Simulation summary

According to DFT-HSE06, Os on Ti's site in rutile TiO2 (space group P42/mnm) (charge 0, spin 1, about D2h symmetry, nucleus: Ti with 6 O at 1.92 to 1.97 Å, 3.59 Å from the atom with the most spin, mean of 4 alike) (remark: hardly checked against measurements for such a metal) has an isotropic hyperfine parameter a for ⁴⁷Ti of 0.41 MHz and a dipolar hyperfine constant T for ⁴⁷Ti (A∥ = a<sub>iso</sub> + 2T) of 0.07 MHz.
At the PBEsol on HSE06 geometries level, Sc on Hf's site next to Ti on Hf's site in monoclinic HfO2 (space group P21/c) (charge 0, spin 1/2, about C1 symmetry, nucleus: Ti with 7 O at 1.82 to 2.36 Å, part of the defect, 4.23 Å from the atom with the most spin) (remark: transition-metal guests' couplings missed their lab check; a lower, rearranged state exists) shows an isotropic hyperfine parameter a for ⁴⁷Ti of 0.12 MHz and a dipolar hyperfine constant T for ⁴⁷Ti (A∥ = a<sub>iso</sub> + 2T) of -0.02 MHz.
According to r2SCAN on HSE06 geometries, La on Zr's site next to Ti on Hf's site in HfZrO4 (space group Pc) (polar orthorhombic phase, Hf and Zr in alternate (001) planes, charge 0, spin 1/2, about C1 symmetry, nucleus: Ti with 7 O at 1.82 to 2.59 Å, part of the defect, 2.59 Å from the atom with the most spin) (remark: transition-metal guests' couplings missed their lab check; a lower, rearranged state exists; in a test radical the isotropic part was over 25% off the all-electron value) has an isotropic hyperfine parameter a for ⁴⁷Ti of 2.75 MHz and a dipolar hyperfine constant T for ⁴⁷Ti (A∥ = a<sub>iso</sub> + 2T) of 0.21 MHz.
At the DFT-HSE06 level, substitutional Tc on the Ti site in antiferrodistortive TiSrO<sub>3</sub> (charge +1, spin 1, about C1 symmetry, nucleus: Ti with 6 O at 1.89 to 2.01 Å, 3.91 Å from the atom with the most spin) (remark: hardly checked against measurements for such a metal; some of the distortion may be the host's own) shows an isotropic hyperfine parameter a for ⁴⁷Ti of 1.00 MHz and a dipolar hyperfine constant T for ⁴⁷Ti (A∥ = a<sub>iso</sub> + 2T) of -0.05 MHz.